Crystal & Case & Functional & Remark & Result \\
\hline
clean monoclinic ZrO$_2$(-111) slab & F atom (in C4F4; bonded to C, and to Zr of the surface) of reacted hexafluorobutadiene (split into C4F4 (on O and Zr) and 2 × F (on Zr)), θ = 0.75 nm⁻² & r²SCAN ΔSCF on r²SCAN+rVV10 geometries & not checked against measurements; other products may be lower & core-level F 1s binding-energy shift relative to F bonded to C in gaseous C$_4$F$_6$, F-C 1.31 Å -3.19 eV; initial-state part of the F 1s shift (relative to F bonded to C in gaseous C4F6, F-C 1.31 Å) -1.07 eV; final-state (screening) part of the F 1s shift (relative to F bonded to C in gaseous C4F6, F-C 1.31 Å) -2.12 eV \\
step Al(CH$_3$)$_3$Cl* → Al(CH$_3$)$_2$Cl* + CH$_3$* on the θ phase of CuAl$_2$, (101) facet, Al/Cu-terminated & - & RPBE//rev-vdW-DF2 & this method puts whole depositions too far uphill & reaction energy for separately adsorbed reactants and products -0.64 eV \\
otherwise clean Si0.75Ge0.25(001)-2×1 & band of the Si-H stretch of SiH bonded to Ge and two Si (one mode per cell) at the reacting site before the step H* + H* → H2(g) (at the two atoms of one dimer (Si-H and Si-H)), 2.4 nm² cell & r²SCAN+rVV10 & - & wave number (harmonic) 2160 cm⁻¹; fundamental frequency in the Morse oscillator model 2079 cm⁻¹; harmonic frequency ω of the deuterated analog (D for H) 1553 cm⁻¹ \\
OH-terminated bixbyite In$_2$O$_3$(111) with a bridging OH density of 3.4 nm⁻² & surface O atom (bonded to H and In, and to Ga of the adsorbate; 0.8 Å above the adsorbate-free surface's top heavy atom) beside the adsorbed product of the step O-GaMe2* + H2O → O-GaMe(OH)* + CH4 (earlier: GaMe3 binds at O-H and loses Me as CH4), θ = 0.56 nm⁻² & r²SCAN+rVV10 & the product may have lower forms & oxygen–hydrogen bond length 0.97 angstrom; oxygen–indium bond length 2.20 angstrom; surface–adsorbate O–Ga bond length 1.93 angstrom \\